Calculated properties

Ba2Pd4ZnAs3 (P-4m2), Cu substituting for Pd (site 2 of 3), 1 in 16
functional: SevenNet-l3i5 (machine-learned potential)
substitution energy: 0.68 eV

half-Heusler YbNiSb, Co_Ni, 1 in 8
functional: PBEsol
substitution energy: 0.78 eV

K4ZnBi2 (C222_1, no. 20), Te_Bi, 1 in 8
functional: HSE06
remark: doubtful: it includes the strain energy of another functional's geometry
substitution energy: -0.67 eV

MgI2 (P3m1), Se substituting for I (site 3 of 6), 1 in 24
functional: LDA
remark: doubtful: it includes the strain energy of another functional's geometry
substitution energy: 2.16 eV

Y3Ir2Pd (C2/m, no. 12), Pt_Pd, 1 in 4
functional: SevenNet-l3i5 (machine-learned potential)
substitution energy: -0.50 eV

Al2WO6 (P42/mnm), Mo substituting for W, 1 in 4
functional: PBEsol
substitution energy: 1.12 eV

LaAuS2 (Pbcm, no. 57), Y_La, 1 in 8
functional: r2SCAN+D3(BJ)-ATM+SOC
substitution energy: 0.60 eV

MgSiO3 post-perovskite (Cmcm), Pb substituting for Si, 1 in 6
functional: r2SCAN
substitution energy: 7.75 eV